With MACE-MPA-0 (machine-learned potential), we obtain for a (0 0 1)-oriented rock-salt magnesia surface (t<sub>film</sub> = 6.4 Å) a surface energy of 0.79 J/m². As measured, it has a surface energy of 1.2 J/m² ((001) face, extrapolated to 0 K, cleavage or contact angle). With GGA-PBE, we obtain for hexagonal Pd<sub>6</sub>SiGe<sub>2</sub> (space group P-6) (remark: doubtful: it includes the strain energy of another functional's geometry) an energy of formation of -0.50 eV per atom. Calculations on the neutral V<sub>Al</sub> defect in rhombohedral Sc<sub>2</sub>In<sub>2</sub>AlN<sub>5</sub> (space group R3m) (40-atom cell, μ<sub>i</sub> = μ<sub>i</sub>(pure element)) with GGA-PBEsol yield a defect formation energy of 7.36 eV. With LDA, we obtain for YNbPd (space group I4mm) a density of states within about 0.2 eV of the Fermi level of 0.901 states/eV per atom and a mean Fermi velocity of 2.589 10⁵ m/s. Calculations on the neutral V<sub>Se</sub> defect in zinc-blende cadmium(II) selenide (supercell of 32 atoms, under selenium-rich conditions) with PBE+D4 (remark: doubtful: it includes the strain energy of another functional's geometry) yield a defect formation energy of 2.82 eV. Calculations on a sheet of r-BN (space group R3m) (1 layer) with r²SCAN+rVV10 yield a cleavage energy of 0.36 J/m². With r²SCAN, we obtain for the W<sub>Nb</sub> defect in trigonal HfNbCN (space group P3m1) (with 25% tungsten) (remark: doubtful) a density of states within about 0.4 eV of the Fermi level of 0.257 states/eV per atom. With HSE, we obtain for the (11-20) surface of CdHg2SeTe2 (space group P3m1) (9.2 Å film) a calculated band gap of 1.54 eV. Calculations on monoclinic ordered Ta<sub>0.5</sub>Nb<sub>0.5</sub>S<sub>2</sub> (space group P2/m) with LDA yield a density of states within about 0.4 eV of the Fermi level of 0.506 states/eV per atom. With GGA-PBEsol, we obtain for ZnCdIn4O8 (space group F-43m) a transverse speed of sound in a polycrystal of 2.675 km/s and an elastic Debye temperature of 375.4 K. With revTPSS, we obtain for tetragonal HfZrNb<sub>2</sub>O<sub>8</sub> (space group P422) (remark: doubtful: it includes the strain energy of another functional's geometry) an energy of formation of -2.90 eV per atom. With GGA-PBEsol, we obtain for a neutral Ba vacancy (site 1 of 2) in Ba3TaTi2O9 (space group P-3m1) (30-atom cell, from the pure elements) (remark: doubtful: it includes the strain energy of another functional's geometry) a defect formation energy of 4.89 eV. Calculations on the C<sub>N</sub> defect (next to 2 Ta and 4 V) in orthorhombic TaNbVN<sub>3</sub> (space group Amm2) (with 6.67% carbon) with GGA-PBEsol (remark: doubtful) yield a density of states within about 0.4 eV of the Fermi level of 0.220 states/eV per atom. Calculations on tetragonal Hf<sub>3</sub>WC<sub>4</sub> (space group P4/mmm) with GGA-PBEsol yield a lattice constant a of 3.207 Å, a lattice constant c of 9.041 Å, a density of 13.71 g/cm³, a mean distance to the nearest neighbour of 2.223 Å and a mean distance from W to its 6 nearest neighbours of 2.240 Å. Calculations on a 2D form of hexagonal NbSSe (space group P6<sub>3</sub>mc) (1L) with LDA (remark: doubtful: it includes the strain energy of another functional's geometry) yield an energy of formation of -1.00 eV per atom. Calculations on a (10-10)-oriented slab of zirconium mononitride (ZrN) (approximately 11 Å thick) with GGA-PBEsol yield a lattice constant a of 3.171 Å, a lattice constant b of 5.641 Å, a mean distance to the nearest neighbour of 2.237 Å and a height between the outermost atoms of 9.469 Å. With rev-vdW-DF2, we obtain for a sheet of InCr3O4Cl4 (space group Fmm2) (1 layer) a mean electron mass of 1.00 electron masses. With MACE-MPA-0+D3(BJ) (machine-learned potential), we obtain for rhombohedral ordered Ga<sub>0.6</sub>Al<sub>0.4</sub>As (space group R3m) an energy of formation of -0.36 eV per atom. Calculations on a (010)-oriented slab of zirconium oxide (ZrO<sub>2</sub>) (around 8 angstroms thick, outermost zirconium swapped out for tin) with GGA-PBE yield a calculated band gap of 1.66 eV. Calculations on a 2D form of monoclinic ordered Hf<sub>0.5</sub>Zr<sub>0.5</sub>S<sub>2</sub> (space group C2/m) (1L) with PBE+D3(BJ) yield an electron affinity of 5.26 eV. Calculations on the (11-20) surface of In3PAs2 (space group P3m1) (6.4 Å film) with PET-OMAD-S (machine-learned potential) yield a surface energy of 0.60 J/m². With LDA, we obtain for a (0 0 1)-oriented tetragonal PdCu<sub>3</sub>As<sub>2</sub> surface (space group P-4m2) (t<sub>film</sub> = 5.9 Å) a density of states within about 0.2 eV of the Fermi level of 0.700 states/eV per atom. With GGA-PBE, we obtain for a neutral Pd vacancy in Cs2PdCl4 (space group P4/mmm) (28-atom cell) a largest spin moment on one atom of 0.231 μB. With PBE+D3(BJ), we obtain for a 2D form of rhombohedral GaAlO<sub>3</sub> (space group R3m) (2-layer slab) a cleavage energy of 0.96 J/m². With LDA, we obtain for MnFeGaAs (space group P21) a net moment of 0.74 μB per atom. With LDA, we obtain for the (11-20) surface of Ti2Sn (space group P63/mmc) (7.0 Å film) a density of states within about 0.2 eV of the Fermi level of 1.319 states/eV per atom. With r²SCAN+D3(BJ), we obtain for the P<sub>S</sub> defect (next to 3 Sn) in trigonal TiSnS<sub>2</sub>Te<sub>2</sub> (space group P3m1) (substituted fraction x = 1/8) a density of states within about 0.4 eV of the Fermi level of 0.331 states/eV per atom. With GGA-PBE, we obtain for triclinic SiGe<sub>3</sub>N<sub>4</sub>O<sub>2</sub> (space group P1) an energy of mixing from Si2N2O and Ge2N2O in the Cmc21 structure of 2.300 meV/atom. With GGA-PBEsol, we obtain for the F<sub>O</sub> defect (next to 2 Hf and 1 Sn) in orthorhombic HfSnO<sub>4</sub> (space group Cmmm) (biaxial ε<sub>∥</sub> = +3% on (001) ≡ {001}_tet, 12.5% F) a lattice constant a of 6.977 Å, a lattice constant b of 7.029 Å, a lattice constant c of 3.245 Å, a mean distance from the doped site to its 3 nearest neighbours of 2.232 Å and a change in volume per atom of 3.071 %. Calculations on a (1 0 0)-oriented MnP-type cobalt monophosphide surface (t<sub>film</sub> = 10.0 Å) with LDA (remark: doubtful: it includes the strain energy of another functional's geometry) yield a surface energy of 2.50 J/m². Calculations on a neutral Na-on-Ni antisite in Na2NiO2 (space group Immm) (35-atom cell) with r²SCAN+rVV10 yield a calculated widest gap near the Fermi level of 1.320 eV and a calculated gap between filled and empty levels of 0.017 eV. Calculations on a neutral N vacancy (next to 3 Ga and 3 Sc) in ScGaN2 (space group Imma) (32-atom cell, from the pure elements) with GGA-PBEsol yield a defect formation energy of 2.46 eV.